ordered TiSi0.75Ge0.25 (space group P2/m), As substitutional on Si (site 1 of 3), 8.33% As by v2-sregTM => D(E) averaged from about 0.4 eV below to about 0.4 eV above EF 0.576 states/eV per atom
BaMgAg2In (100) (space group I-4m2), 6.8 Å film by DFT (PBEsol) (remark: doubtful) => D(E) averaged from about 0.2 eV below to about 0.2 eV above EF 0.464 states/eV per atom
Dion–Jacobson layered perovskite CsSr2Nb3O10, neutral O vacancy (5-fold site), 32-atom cell by DFT (LDA) (remark: doubtful) => calculated widest band gap in the vicinity of the Fermi level 1.725 eV
NiCo2Se4 (space group I4_1/amd), P substitutional on Se, 1 in 16 by DFT (PBEsol) => ΔE_sub 0.19 eV
HgF2 (space group Fm-3m) by HSEsol => calculated widest band gap in the vicinity of the Fermi level 2.713 eV, calculated gap between the highest occupied and lowest unoccupied levels 2.713 eV
Sc8FeCu2 (space group C2/m) by hybrid DFT (HSE06) => calculated Eg 0.00 eV
Zr2GaN (space group P6_3/mmc), Pb substitutional on Zr, 1 in 16 by DFT (r2SCAN) => unit-cell parameter a 3.271 angstrom, unit-cell edge length c 14.20 angstrom, average distance from the impurity site to the 3 nearest atoms 2.746 angstrom, change in cell volume per atom 2.064 %
CuHg2GaSe4 (space group I-42m), Sb substituting for Hg, 1 in 8 by DFT (LDA) (remark: doubtful: it includes the strain energy of another functional's geometry) => ΔE_sub 1.63 eV
Pd5CuIn2 (space group Pbam), neutral Pd vacancy (site 3 of 3), 32-atom cell by SG4 => D(E) averaged from about 0.4 eV below to about 0.4 eV above EF 0.412 states/eV per atom
TiW3 (space group Fm-3m), neutral antisite Ti on the W sublattice (next to 8 W), 32-atom cell, W-rich by hybrid DFT (HSE06) (remark: doubtful: it includes the strain energy of another functional's geometry) => defect formation enthalpy ΔHf 0.88 eV
Pd6Au5Ag (001) (space group P2/m), 20.6 Å film by DFT (r2SCAN) => electron work function 5.27 eV
HfCuSn (space group P31m) by DFT (r2SCAN) => unit-cell parameter a 6.481 angstrom, unit-cell edge length c 4.567 angstrom
Sc2AgSi2 (space group P4/mbm), neutral Xe interstitial, 30-atom cell by MS-PBEl => D(E) averaged from about 0.4 eV below to about 0.4 eV above EF 0.376 states/eV per atom
BaSrIrBiO6 (space group P1) by GAM => D(E) averaged from about 0.4 eV below to about 0.4 eV above EF 0.376 states/eV per atom, spin polarization near the Fermi level -68.21 %, largest single-site spin moment (m_max) 1.083 μB
Pd6AgZn2 (space group Fmmm) by hybrid DFT (HSE06) => D(E) averaged from about 0.2 eV below to about 0.2 eV above EF 0.266 states/eV per atom
Li3CuCl4 (space group R3m) by MACE-MPA-0 (machine-learned potential) => lowest ω_opt(Γ) (< 0 if imaginary) 37.20 cm-1
Sr3InO (10-10) (space group P6_3/mmc), 12.6 Å film by DFT (PBEsol) => electron work function 3.24 eV
In3Ga2AlAs6 (space group Pmm2), Ge substitutional on Ga, 1 in 4 by hybrid DFT (HSE06) => calculated widest band gap in the vicinity of the Fermi level 0.383 eV, calculated gap between the highest occupied and lowest unoccupied levels 0.000 eV
Sc2HfP2 (space group P4/mbm) by MACE-MPA-0 (machine-learned potential) => volume 17.6 Å^3/atom
Ti3O4 (space group I4/mmm), F substituting for O (4-fold site), 1 in 20 by hybrid DFT (HSE06) (remark: doubtful: the cells may differ in a second way, such as a distortion that only some of them made, so their differences needn't come from the stated change) => D(E) averaged from about 0.4 eV below to about 0.4 eV above EF 0.205 states/eV per atom
Sb2SeTe2 (space group P-1), neutral Te vacancy (site 1 of 3), 30-atom cell, from the pure elements by BLYP+D3(BJ) (remark: doubtful: it includes the strain energy of another functional's geometry) => defect formation enthalpy ΔHf 1.66 eV
CsYSnCl6 (space group P312), (11-20) surface, 14.3 Å film by HSE12s => calculated min. direct gap 4.580 eV
scandium sesquiselenide (space group R-3) by DFT (LDA) => calculated widest band gap in the vicinity of the Fermi level 0.846 eV, calculated gap between the highest occupied and lowest unoccupied levels 0.846 eV [measured: Sc2Se3 (Fddd): band gap 2.13 eV]
LaCo4B4 (space group P42/n), Sr substituting for La, 1 in 4 by DFT (r2SCAN) => ΔE_sub 1.00 eV
Zr6MoAg (space group C2/m) by vdW-DF-cx => D(E) averaged from about 0.4 eV below to about 0.4 eV above EF 1.102 states/eV per atom
Co3CuAl4 (110) (space group P4/mmm), 4.0 Å film by r2SCAN+rVV10 => surface energy σ 2.44 J/m2
EuNiGe3 (space group I4mm), neutral Ni vacancy, 25-atom cell, from the pure elements by optPBE-vdW (remark: doubtful: it includes the strain energy of another functional's geometry) => defect formation enthalpy ΔHf 1.17 eV
CuPbAsS3 (space group Pmn21), Cl substituting for S (site 3 of 4), 1 in 12 by MS0 => M_tot per cell 1 μB, largest single-site spin moment (m_max) 0.321 μB
In5Ga2PSb6 (space group R3m) by DFT (r2SCAN) => formation energy from the elements -0.22 eV per atom
W5As4 (space group I4/m), (110) surface, 13.6 Å film by r2SCAN+SOC => electron work function 4.13 eV
NaTaO3 (space group Cmcm), neutral Ta-on-Na antisite (4-fold site), 40-atom cell, from the pure elements by DFT (r2SCAN) => defect formation enthalpy ΔHf 4.61 eV
Zr5RuFe4 (space group P4/mmm) by DFT (r2SCAN) (remark: doubtful) => bulk elastic modulus 117 GPa